Computed values

- ScHf6N (C2/c): r²SCAN plasma frequency 2.06 eV, root-mean-square Fermi velocity 2.18 ×10⁵ m/s, λ × ρ_0 27.8 ×10⁻¹⁶ Ω m², minimum plasma frequency 1.64 eV, maximum Drude plasma frequency 2.53 eV, resistivity–mean free path product along the best axis 20.5 ×10⁻¹⁶ Ω m²
- C12H24Br2CaN6O7 (C2): r2SCAN+rVV10 shifted to the HSE06 gap refractive index (589 nm, 56° from c) 1.59, refractive index along the b axis at 589 nm 1.70, refractive index at 589 nm in a direction 30° from the a axis 1.72
- NaTl-type LiZn (Fd-3m): r²SCAN theoretical energy gap 0.00 eV
- Cs2LiMnCl6 (C2/m): HSE06 magnitude of the largest Mn magnetic moment within atomic spheres 3.74 Bohr magnetons
- TcO(SO4) (C2/c): r²SCAN E_hull 0.0 meV per atom, E_coh 4.79 eV atom⁻¹, D_calc 4.06 g/cm³
- Sc2AgIn3 (Pmm2): r²SCAN volume-normalized absorption cross section of a small nanosphere in water (400–700 nm) 14 μm²/μm³, volume-normalized absorption cross section of a small nanosphere in water (700–1350 nm) 5.2 μm²/μm³
- Mo5Cr3 (Cmmm): r²SCAN position of the reflectivity dip 440 nm, minimum reflectance of the dip 59 %
- ZnCoPu2O8 (Cmmm): HSE06 theoretical energy gap 1.89 eV
- Ba4Ag2In (R-3m): r²SCAN theoretical energy gap 0.00 eV
- Ti2N (P-3m1): r²SCAN ε_2^inter(3 eV) 12, ε_2^inter(5 eV) 9.2
- Tm2CdS4 (Fd-3m): r²SCAN electron occupation of the 5d subshell per thulium atom 1.8, electron occupation of the 4d subshell per cadmium atom 10, centre of gravity of the occupied Cd 4d states with respect to the top of the valence band -7.57 eV, electron occupation of the 3p subshell per sulfur atom 4.9, centre of gravity of the occupied S 3p states with respect to the top of the valence band -1.77 eV
- BaSrSiS4 (P21/m): r2SCAN+rVV10 energy separation between the two highest valence bands 0.04 eV
- HfSnTe4 (Cmc21): r2SCAN+rVV10 shifted to the HSE06 gap theoretical absorption edge offset above E_g 0.45 eV, direct optical absorption onset E_onset at 10 μm⁻¹ 1.51 eV, direct absorption coefficient at 589 nm 19 per μm, ideal solar cell efficiency η (thickness L = 0.5 μm, direct absorption) 14.4 %
- Ca2In3Ge2 (Cmmm): r²SCAN plasma frequency 5.45 eV, root-mean-square Fermi velocity 8.72 ×10⁵ m/s, λ × ρ_0 15.2 ×10⁻¹⁶ Ω m², minimum plasma frequency 4.89 eV, maximum Drude plasma frequency 6.05 eV, resistivity–mean free path product along the best axis 13.0 ×10⁻¹⁶ Ω m²
- K3RhCl6 (P21/c): r2SCAN+rVV10 m_e* (DOS) 3.7 m0, conduction-band effective DOS at 300 K 1.8e+20 cm^-3, energy separation to the next conduction band 0.00 eV, hole mass 24 m0, m*_DOS,h 20 m0, effective density of states at the valence band edge at 300 K 2.2e+21 cm^-3
- Ba4As2S (I-42d): HSE06 theoretical energy gap 1.78 eV